DFT results

4H-SiC, O in an interstitial position neighboring As substituting for Si (O_i–As_Si), 4H host, defect with charge -1 and Cs point-group symmetry | RPBE at r2SCAN's lattice | interatomic distance d_O–Si from the defect O, averaged over 3 adjacent Si atoms 1.748 Å
[Ce(C3H3O4)(OH)(H2O)6]²⁺(aq), square antiprismatic, singlet, ligand bound by 1 carboxyl O, protonated at carboxyl O; ligand, in any protonation state: malonate | ωB97M-V/SMD//B3LYP-D4 with 12 explicit outer waters | total IAO charge on the outer water molecules 0.72 e